Simulation summary

YHfN (#187) by DFT-r2SCAN → shear modulus of elasticity 77 GPa, E 191 GPa
MnCu4Sn (#216) by DFT-r2SCAN → crystal density 8.56 g/cm3, energy above the convex hull of competing phases 2 meV per atom, cohesive energy per atom 3.71 eV atom⁻¹, N(E_F) 0.15 per eV per atom
AgMgGaTe3 (#20), temperature: 300 by r2SCAN+rVV10 → κ_L along c at 300 K (r2SCAN-BTE) 2.03 W m⁻¹ K⁻¹
LiSbS2 (R-3) by HSE06+D3 → calculated E_gap 1.5 eV